First-principles data

Formula & Symmetry & System & Theory & Remark & Result \\
\hline
Si at the bcc Ta Σ5 (310)[001] symmetric tilt GB & - & Ta substitutional site, 3.6 Å off the boundary plane, 1 solute/1.04 nm² & r2SCAN & this method missed its lab check & E_seg vs. substitutional solute in bulk Ta (E_seg < 0: segregation favored) -0.88 eV \\
Si-H bond of Si(SiH3)2F-H, a model cluster for silicon, oxidized by aqueous H2O2 in the presence of F⁻ & - & 3 additional explicit water molecules, 1 M preassociated etchant, stepwise oxidation & r2SCAN-D4/SMD//B3LYP-D4 & this method missed its lab check & free energy of activation ΔG_act (25 °C, max. rise from reactants or any prior minimum, even off-path) 31.3 kJ mol⁻¹; log10 of the Eyring rate constant per bond (s⁻¹) at 25 °C and 1 M preassociated etchant 7.3 \\
polar o-HfO2 co-doped on the cation sublattice with Sc (6.25%) and V (6.25%) & - & at zero stress, single quasirandom Hf28Sc2V2O64 supercell without domain walls, tensor axes: 1 long axis, 3 along P (P = 0 in fluorite) & LDA & not checked against measurements & piezoelectric coefficient e33 -1.78 C/m²; piezoelectric coefficient e31 -2.27 C/m²; piezoelectric coefficient e32 -1.80 C/m²; piezoelectric coefficient e15 -0.35 C/m²; piezoelectric coefficient e24 0.91 C/m² \\
a rearranged form of bare C54-TiSi2(001), after adsorbing 11.5 O per nm² & - & 1.57 nm² cell & r2SCAN+rVV10 & a rebuilt layer, which a real surface needn't reach; r2SCAN+rVV10's magnetism here may be an artefact & Φ 4.50 eV; ΔΦ relative to the unmodified surface -0.01 eV \\
an extra La atom in amorphous Zr2Al2O7 & - & charge +3, mean over cells & DD-PBE0 on r2SCAN geometries & not checked against measurements; a learned potential made the glass; a lower path may be missing & overall barrier to travel 10 Å from the most stable position 5.95 eV \\
amorphous mixed oxide of indium, gallium and zinc in the atomic proportions 2:3:1 & - & Ga atom (bonded to 4 O; 3.50 Å from the defect) at an O vacancy (charge 0; the missing O was bonded to 2 In, 1 Ga and 1 Zn; nearest metals In at 1.9 Å, Ga at 2.2 Å, Zn at 2.4 Å, In at 2.8 Å and Ga at 3.5 Å) & r2SCAN & such values missed their lab check; a learned potential made the glass & ⁷¹Ga C_Q 13.7 MHz; ηQ 0.58 \\
Hf at the Cu(111)/TiN(111) coincidence interface with Ti-terminated TiN & - & on the most open Cu position, 1 solute per 0.66 nm², 4:3 surface-cell ratio, 30° in-plane rotation, TiN under -2.4% and -2.4% strain & r2SCAN & not checked against measurements; an idealized interface, with no sites tried inside the TiN & E_seg vs. substitutional solute in bulk Cu (E_seg < 0: segregation favored) -0.05 eV \\
quartz (silica) & P3221 & carbon-sodium pair (C_O–Na_i), charge 0, spin 1/2, about C1 symmetry, nucleus: O with 2 Si at 1.60 Å, 2.79 Å from the atom with the most spin & DD-PBE0 on HSE06 geometries & - & a_iso(¹⁷O) -4.95 MHz; uniaxial hyperfine constant b of the oxygen-17 nucleus (A∥ = a + 2b) -2.89 MHz; eQV_zz/h at the ¹⁷O nucleus -5.88 MHz; spin-up minus spin-down electron count in the atom's Voronoi cell 0.016 electrons \\
amorphous Si3N4 with 4.3 F and 4.3 NH per nm² & - & surface N atom (bonded to H and Si, and to W of the adsorbate; level with the adsorbate-free surface's top heavy atom) beside reacted WF6 (split into F5W (on N) and F (on Si)), coverage 0.86 per nm² & HSE06 ΔSCF on r2SCAN+rVV10 geometries & its lab check passed, but had no case like this; one small patch, and a learned potential made the glass; the surface is metastable, as it has a lower form; other products may be lower & N 1s BE (vs. E_vac of the adsorbate-free surface, one-point calibration to experiment) 403.64 eV; XPS chemical shift of N 1s from the substrate component 0.73 eV \\
AlN(0001) with every outermost Al singly capped (OH:H2O = 3:1), after adsorptive uptake of 6.0 HCl nm⁻² & - & 1.00 nm² slab cell & r2SCAN+rVV10 & a rebuilt layer, which a real surface needn't reach; the polar slab has an unscreened field; the starting surface has a lower form & Q_Bader (mean, before modification) of surface Al that ends up bonded to 1 added Cl 2.52 e; ⟨q_Bader⟩ after modification, surface Al coordinated by 1 added Cl 2.50 e; average initial length of the Al–N back bonds left unbroken by the modification, for surface Al atoms that bond to 1 added Cl 1.895 Å; mean bond distance from surface Al carrying 1 added Cl to its back-bonded N neighbours, intact bonds, after modification 1.871 Å \\
outward migration of oxygen at the Ru(10-15) stepped surface & - & 15 O adatoms per cell (14.8 nm⁻²), the most weakly bound one resurfacing from its preferred site at most 2.15 Å deep to its preferred surface site while the rest remain adsorbed & rev-vdW-DF2 + harmonic transition-state theory & not checked against measurements; the highest saddle may be that of a move along the surface & log10 of the rate coefficient in 1/s at 200 °C 5.7; log10 of the rate coefficient in 1/s at 300 °C 7.0; log10 of the rate coefficient in 1/s at 400 °C 7.9 \\
hydroxylated (0001) slab of wurtzite ZnO (bridging OH: 5.6 nm⁻²) & - & C atom (in C2H5O; bonded to 2 H, O and C) of the adsorbed product of the step OH* + EtOH → OEt* + H2O, coverage 0.92 × 10¹⁴ cm⁻² & r2SCAN ΔSCF on r2SCAN+rVV10 geometries & the slab has an unscreened polarization field; the slab's own field lowers the top's lines by roughly 0.2 eV against the substrate's; the product may have lower forms & C 1s BE (vs. E_vac of the adsorbate-free surface, one-point calibration to experiment) 289.90 eV \\